Simulation summary

According to AM05, FeZnO2 (Pmmm) has a net moment of 0.00 μB per atom.